Computed values

| compound | symmetry | system | method | distance from the Ni atom to its nearest neighbour, Ga (charge +1) [Å] | distance from the Ni atom to its nearest neighbour, Ga (charge 0) [Å] |
|---|---|---|---|---|---|
| zinc-blende GaSb | F-43m | interstitial Ni | HSE06 | 2.57 | 2.49 |